At the the study of a defect (r2SCAN, against HSE06's band edges) level, an interstitial silver atom in Mg5ZnN4 in Pmmn, No. 59 shows a ΔE_f of the defect at midgap under optimal growth conditions for its formation of 1.89 eV and an energy to form the interstitial from its elemental reservoir at a mid-gap Fermi level of 1.70 eV. At the r2SCAN+rVV10 level, TiNbMo in Fmm2, No. 42 shows a calculated density of 7.90 g/cm^3, an energy relative to competing phases of 71 meV per atom, a crystal binding energy relative to isolated atoms of 5.92 eV/atom and a density of states at the Fermi level of 1.17 per eV per atom. At the PBEsol level, La4As3 in I-43d, No. 220 shows a shear modulus G of 36 GPa and a Young modulus of 92 GPa. At the r²SCAN level, a HfCo3Si2(100) slab in C2/m, No. 12 (remark: on the second side of (100), next to Co and Hf) shows a r2SCAN dissociative adsorption energy of H2O (adjacent fragments) of -2.78 eV. At the the study of adsorption in HSE06+D4 (starting from r2SCAN's structures) level, the (101) surface of ZnTiNb2O8 in P2 shows a HSE06-D4 adsorption energy of OH of 0.58 eV. According to r2SCANh, RhGa15Ge4Sb8Te4 in Cm, No. 8 has a maximum local magnetic moment of 0.34 μB and a J_s of 0.01 T. According to r²SCAN, NaAlTe2 in I-42d has a calculated density of 3.74 g/cm^3, an energy relative to competing phases of -6 meV per atom and a crystal binding energy relative to isolated atoms of 3.14 eV/atom. According to r²SCAN, Tm3Mg2Al in P4/mmm, No. 123 (remark: 4f moments left out; the magnetic order is undecided) has a magnetic moment of 0.06 Bohr magnetons per atom. At the r2SCAN+rVV10 level, a CsCuO(110) slab in Cmcm, No. 63 shows an E_surf of 0.26 J m⁻². According to r2SCAN+rVV10, silicon monotelluride in Cmc2_1, No. 36 has a calculated density of 4.50 g/cm^3, an energy relative to competing phases of 59 meV per atom and a crystal binding energy relative to isolated atoms of 3.67 eV/atom. At the HSE06 level, CaZn7O8 in P3m1, No. 156 shows a computed band gap of 2.82 eV. According to rev-vdW-DF2, ZrNb2Te6 in P-31m has a calculated density of 7.05 g/cm^3, an energy relative to competing phases of 45 meV per atom and a density of states at the Fermi level of 0.66 per eV per atom. According to PBEsol, Sr4Bi3 in I-43d has a compression modulus of 32 GPa. At the r2SCAN+U level, Fe10O11 in P-1 shows a magnetic moment of 0.00 Bohr magnetons per atom. According to r²SCAN, CoNiSi2 in P2_1/m, No. 11 has a shear modulus G of 83 GPa and a Young modulus of 217 GPa. According to HSE06, Ba3ZnO4 in R-3c, No. 167 has a computed minimum vertical gap between the valence and conduction bands of 3.49 eV and a computed band gap including spin-orbit coupling of 3.46 eV. According to r2SCAN+U+rVV10, SmCrTeO6 in P-31c has a mean atomic volume of 12.6 Å³ per atom. According to HSE06, Gd3As2Te in P-3m1 has a computed band gap of 0.00 eV. According to r²SCAN, the (001) surface of Tb2TiAl9 in P4/mmm has an E_surf of 1.30 J m⁻². According to r²SCAN, a Ba5Sn3(112) slab in I4/mcm, No. 140 has a VBM depth below vacuum of 1.97 eV. At the the study of adsorption in HSE06+D4 (starting from r2SCAN+rVV10's structures) level, a RbYTe2(0001) slab in P6_3/mmc, No. 194 (slab: large) shows a HSE06-D4 adsorption energy of CO of -0.35 eV. According to r²SCAN, Ca2GaPbN in P2_1/m, No. 11 has an E_f of -0.55 eV/atom. According to r²SCAN, a Zr2Cr4Si5(011) slab in Ibam, No. 72 has an E_surf of 1.90 J m⁻². At the r²SCAN level, Ti4TaIr in C2/m, No. 12 shows a maximum local magnetic moment of 0.50 μB, a J_s of 0.00 T, an abs(P(E_F)) of 0.00 % and an energy advantage of parallel spin alignment over the best alternative arrangement of -7 meV per magnetic atom. According to HSE06, Li3GdS3 in P-31m, No. 162 has a computed band gap of 3.74 eV. According to HSE06, InSiSe3 in P-31m, No. 162 has a computed minimum vertical gap between the valence and conduction bands of 2.00 eV and a computed band gap including spin-orbit coupling of 1.45 eV. According to r2SCAN+rVV10, TiRhCu2 in P4mm, No. 99 has a computed band gap of 0.00 eV. At the r²SCAN level, Cr5Te4Se4 in C2/m, No. 12 shows a calculated density of 5.93 g/cm^3, an energy relative to competing phases of 25 meV per atom, a crystal binding energy relative to isolated atoms of 3.43 eV/atom and a density of states at the Fermi level of 0.35 per eV per atom. According to r2SCAN+rVV10, MgRuO4 in P2/c, No. 13 has a calculated density of 4.96 g/cm^3, an energy relative to competing phases of 42 meV per atom and a crystal binding energy relative to isolated atoms of 4.95 eV/atom. At the r²SCAN level, the (103) surface of T′-La2CuO4 in I4/mmm shows a VBM depth below vacuum of 5.16 eV. At the r²SCAN level, a Ta4Ga2C(130) slab in Pbam, No. 55 shows an E_surf of 2.39 J m⁻². According to r²SCAN, interstitial P in Y3TaN4 in Cmmm (remark: with the framework broken) has an E_bind (single P interstitial) of -3.85 eV.